Simulation summary

Task: estimate the GFN1-xTB (tight binding) result for 3C-SiC (F4̄3m).
Answer: electron band mass 0.43 m₀
Experiment gives SiC (F-43m) an electron mass of 0.31 m_e (zincblende).

Task: estimate the PBEsol result for antifluorite K₂Se.
Answer: electron band mass 0.32 m₀

Q: What does SCAN give for ScGaAlN₃ (I4mm) ([110]–[001] shear strain: +4.5%) (remark: doubtful)?
A: The electron band mass is 0.31 m₀.

Q: What does r²SCAN give for InAlP₂ (P4̄m2)?
A: The electron band mass is 0.32 m₀.

Task: estimate the non-SCC DFTB (tight binding) result for cubic BN ((111)-plane biaxial strain: +1%, cell clamped out of plane).
Answer: electron band mass 0.54 m₀

Q: What does PBEsol+D3 give for CaAlSiH (P3m1) (-3% isotropic strain within the (0001) plane)?
A: The electron band mass is 0.36 m₀.

Task: estimate the WC result for ZnTe ((001)-plane biaxial strain: +1%, cell clamped out of plane).
Answer: electron band mass 0.08 m₀
When unstrained ZnTe (F-43m) is measured, the electron mass is 0.12 m_e (average weighted mass).

Q: What does LDA give for AgNCO (R3m) (at the lattice parameters of NaNCO)?
A: The electron band mass is 0.63 m₀.